crystal, space group, functional, remark, harmonic average of the effective mass of holes over crystal directions [m₀]
Cl5Cs4Tl, I4, LDA, doubtful, 2.474